Computed values

In2Ge2Te7 in No. 12 | MACE-MPA-0 (machine-learned potential) | ΔEf -0.1 eV atom⁻¹
Cs3NbSe2Te2 in No. 42 | DFT-HSE06 | ΔEf -1.1 eV atom⁻¹
ordered Sn1.5Ge1.5Pb in No. 160 | PET-MAD-S 1.6 (machine-learned potential) | ΔEf 0.1 eV atom⁻¹
Cs3RbOCl2 in No. 71 | MACE-MPA-0 (machine-learned potential) | ΔEf -1.6 eV atom⁻¹